| Formula | Space group | Method | Result |
|---|---|---|---|
| Ba12Mg2ZrAs8Te4 | P2, monoclinic | r2SCAN+rVV10 | magnetization M 0.00 μ_B/atom |
| Ti2Ir2SnTe | I-42d, tetragonal | DFT (r2SCAN) | calculated smallest direct gap 1.02 eV |
| Mn3V3O8 | C2/m, monoclinic | DFT (r2SCAN) | magnetization M 0.29 μ_B/atom |
| AgCu2TaTe2S2 | P2, monoclinic | DFT (r2SCAN) | volume 25.6 A^3/atom |
| Zn3BeTe4 | P3m1, trigonal | HSE06 with spin-orbit coupling | calculated bandgap 2.25 eV |
| Sc3InN2 | P63/mmc, hexagonal | DFT (r2SCAN) | calculated bandgap 0.00 eV |
| Zr2InPbC | P-3m1, trigonal | r2SCAN+rVV10 | volume 20.4 A^3/atom |
| Cu7Sn6Bi3 | R-3m, rhombohedral | DFT (r2SCAN) | volume 20.8 A^3/atom |